Cl₆FeZr (No. 163) by r2SCAN+rVV10 => formation energy -1.79 eV/atom
Cd₇Cs₈F₄₈In₈Re (No. 8) by hybrid DFT (HSE06) => theoretical band gap 0.00 eV
(112)-oriented Ba₂GeIn₇ surface (No. 115) by DFT (r2SCAN) (remark: on (112), O next to Ba and In, H to Ba and Ge) => barrier to splitting adsorbed H2O in r2SCAN 0.81 eV, barrier to splitting gaseous H2O in r2SCAN 0.15 eV, transition-state energy for splitting H2O in r2SCAN 0.152 eV
HfMg₂O₄ (No. 12) by hybrid DFT (HSE06) => theoretical least direct gap 5.49 eV, theoretical band gap with spin-orbit coupling 5.48 eV
BLiSi (No. 216) by r2SCAN+rVV10 => shear modulus 145 GPa, Young's modulus 311 GPa
WC-type NV, Hᵢ by DFT (r2SCAN) (remark: in a cell of 16 atoms) => binding energy of one added H atom -1.06 eV, volume that one added H atom takes up 2.2 Å³
Cu32Cd15FeO64 (I-4) by r2SCAN+U => theoretical band gap 0.00 eV
(0001)-oriented Co₃Ni surface (No. 194) by DFT (r2SCAN) => adsorption energy of H by r2SCAN -0.602 eV, adsorption energy of CO by r2SCAN -1.73 eV, adsorption energy of H less that of CO by r2SCAN 1.13 eV
Bi4MgO9 (P2/c) by DFT (r2SCAN) => bulk modulus 91 GPa
Co₈Fe (No. 139) by r2SCAN+rVV10 => theoretical band gap 0.00 eV
BeRh₂V (No. 225) by DFT (r2SCAN) => largest atomic moment 0.60 μB, magnetisation 0.21 T, size of the spin polarisation at Fermi level 77 %, lead of parallel spins over the best other order 21 meV per magnetic atom
(113)-oriented Cu₂Te₃ surface (No. 12) by optB86b-vdW => surface energy 0.43 J/m2
GeNiPdPt (No. 69) by DFT (r2SCAN) => magnetic moment 0.00 μB/atom
Ag₂CdSSiTe₃ (No. 8) by G0W0 with spin-orbit coupling => theoretical band gap 1.29 eV
Mg4TeSe2S (P-4m2), Sb on Te's site by r2SCAN+rVV10, against HSE06's band edges => defect's donor level, below the conduction-band bottom 2.16 eV, defect's acceptor level, above the valence-band top 1.51 eV, defect's deepest level, from the nearer band edge 1.35 eV, peak of the defect's emission 1.05 eV, defect's classical barrier to capture 0.59 eV
AcTe (No. 225) by r2SCAN+rVV10 => density 7.92 g/cm³, energy above competing phases -104 meV/atom, cohesive energy 4.91 eV/atom, states at Fermi level 0.62 per eV per atom
Al₁₁O₂₄SbSe₂Sr₈ (No. 81) by hybrid DFT (HSE06) => theoretical band gap with spin-orbit coupling 2.88 eV, density 3.34 g/cm³, energy above competing phases 59 meV/atom
SSe₃Sn₃ (No. 11) by hybrid DFT (HSE06) => theoretical least direct gap 0.30 eV
InRuO4 (P2/c) by DFT (r2SCAN) => shear modulus 75 GPa, Young's modulus 199 GPa
Ti3O5 (C2/m), (001) surface by DFT (r2SCAN) => adsorption energy of CO by r2SCAN -0.741 eV
AlAs₈Ga₇ (No. 216) by a search for surface states (r2SCAN+rVV10) => theoretical reach of empty surface states into the gap 0.00 eV, theoretical reach of filled surface states into the gap 0.00 eV, theoretical part of the gap that surface states fill 0.00 eV
(11-20)-oriented MnTe₂Zn surface (No. 160) by r2SCAN+rVV10 => ionization potential 5.70 eV
(112)-oriented baddeleyite-type NOTa surface by DFT (r2SCAN) => surface energy 1.69 J/m2
Sr4CaO5 (I4/m) by DFT (r2SCAN) => density 4.74 g/cm³, energy above competing phases 20 meV/atom, cohesive energy 5.34 eV/atom